Simulation summary

At the transition-state theory on rev-vdW-DF2//r2SCAN+rVV10 (no better than guessing on published processes) level, the initial uptake of tetrakis(ethylmethylamido)hafnium after the inhibitor acetylacetone (enol) (100 Pa; a layer with a one-molecule gap in each cell wherever it stays) on bare W(110) vs. a-SiO₂ (4.1 OH/nm²) (precursor at 10 Pa) (remark: this method missed its lab check on sticking probabilities; first steps on ideal surfaces, not a film's selectivity; one patch of a glass that a learned potential made; the slab has a lower form; this approach missed its lab check on selectivity; uptake on SiO2 may be too high; uptake on W(110) is rough) shows a log10 of the uptake rate on W(110) over that on SiO2 (150 °C) of -7.0, a log10 of the uptake rate on W(110) over that on SiO2 (250 °C) of -7.8 and a log10 of the uptake rate on W(110) over that on SiO2 (350 °C) of -8.3.